Simulation summary

Calculations on Sc4GeSe2O [P2/m] with DFT (PBEsol) yield a ΔH_f of -1.69 eV per atom. With DFT-LDA, we obtain for C3Hf2NTa2 [No. 47] a ΔH_f of -1.11 eV per atom. Calculations on Al3AsSb2 [No. 156] with r2SCAN meta-GGA yield a ΔH_f of -0.34 eV per atom. Calculations on Hf2CN4 [P-3m1] with SCAN (remark: doubtful: it includes the strain energy of another functional's geometry) yield a ΔH_f of -1.29 eV per atom. With r2SCAN+SOC, we obtain for C2Ge3Mo4SiSr2 [No. 107] a ΔH_f of -0.31 eV per atom. With HSE06+D3(BJ), we obtain for NbTiPtSe6 [P3m1] a ΔH_f of -0.86 eV per atom. With r2SCAN+SOC, we obtain for Cu3Mg2Sb [No. 164] a ΔH_f of 0.02 eV per atom. With PET-OMat-S (machine-learned potential), we obtain for Li3Se4Ta [No. 215] a ΔH_f of -1.05 eV per atom. Calculations on Hf4LiCu [Cmmm] with HSE06 hybrid DFT yield a ΔH_f of 0.01 eV per atom. Calculations on AlAs2Ga2P [No. 119] with r2SCAN meta-GGA yield a ΔH_f of -0.53 eV per atom. With DFT (PBEsol), we obtain for NbSi6TaV [No. 3] a ΔH_f of -0.59 eV per atom. Calculations on AgLiNaSb [No. 216] with DFT-LDA yield a ΔH_f of -0.41 eV per atom.